Crystal	System	Theory	Bond length d_Ge–F in the product for the bond formed in the reaction [angstrom]
(111) surface of germanium with every outermost atom terminated by a single hydrogen atom	etch step (*Ge)GeHF2 → *GeF + GeHF(g) (GeHF leaving), 1.25 nm² cell	r²SCAN+rVV10	1.77